{"compound": "VGe2 (vanadium digermanide)", "space_group": "No. 139", "method": "SCAN", "remark": "doubtful: it includes the strain energy of another functional's geometry", "total-energy difference E − E_Fddd [meV/atom]": -17.58}
{"compound": "RuAl2", "space_group": "Cmcm", "method": "RPA@r2SCAN", "total-energy difference E − E_Fddd [meV/atom]": 93.35}
{"compound": "RhSn2", "space_group": "No. 62", "method": "BEEF-vdW", "remark": "doubtful: it includes the strain energy of another functional's geometry", "total-energy difference E − E_Fddd [meV/atom]": 55.46}
{"compound": "NbSn2", "space_group": "No. 140", "method": "TM", "remark": "doubtful: it includes the strain energy of another functional's geometry", "total-energy difference E − E_Fddd [meV/atom]": 35.73}